ZrTiCl6 [Fm-3m] by vdW-DF-C09 (remark: not the ground state; doubtful: it includes the strain energy of another functional's geometry) => energy of formation -1.81 eV per atom
Ti2Os [P-3m1] by HSE06 => energy of formation -0.64 eV per atom
W2Ru2CN [Imm2, orthorhombic] by PBEsol => energy of formation 0.11 eV per atom
ZrMo3CN3 [P3m1, trigonal] by SevenNet-l3i5 (machine-learned potential) => energy of formation -0.55 eV per atom
Sc3InY2N6 [P3m1] by PBEsol => energy of formation -1.57 eV per atom
ordered Hf0.5Zr1.5In [P-3m1, trigonal] by PET-OMAD-S (machine-learned potential) => energy of formation -0.28 eV per atom
Mg3PdGa2Al3 [P-62m, hexagonal] by HSE06 => energy of formation -0.36 eV per atom
BaCa2LaAu [P4/mmm, tetragonal] by MACE-MPA-0 (machine-learned potential) => energy of formation -0.28 eV per atom
VMn3Ga2C2 [P3m1, trigonal] by HSE06 => energy of formation -0.07 eV per atom
Sr3BiBr3 [Pm-3m, cubic] by PET-MAD-S 1.6 (machine-learned potential) => energy of formation -2.05 eV per atom
Cu2Hg2Sc2TeS5 [P1, triclinic] by r2SCAN => energy of formation -0.90 eV per atom
Cu3VS3Se [R3m, rhombohedral] by AM05 => energy of formation -0.55 eV per atom
LaAg2InO4 [P-3m1] by r2SCAN => energy of formation -1.70 eV per atom
MgHfAu2Si2 [P-6m2] by PBEsol => energy of formation -0.54 eV per atom
Zr2NbCN [C2, monoclinic] by r2SCAN => energy of formation -1.11 eV per atom
LiCaCO3F [P-6m2, hexagonal] by RPA@r2SCAN => energy of formation -2.45 eV per atom